Simulation summary

Compound  Case  Functional  Remark  d(Ge–F) of the new bond in the product [angstrom]  d(Si–H) of the new bond in the product [angstrom]
Si₀.₅Ge₀.₅(100)-(2×1):H (one H per dimer atom)  etch step (*Ge)(*Si)(*SiH)GeF + HF(g) → (*Ge)(*Si)GeF2 + *SiH2 (HF breaking the Ge-Si dimer bond), Ge with F at 1.77 Å, Si at 2.40 and 2.46 Å and Ge at 2.44 Å in the initial state, 2.46 Å bond ruptured, 1.22 nm² per cell  r2SCAN+rVV10  one random arrangement of the alloy  1.75  1.48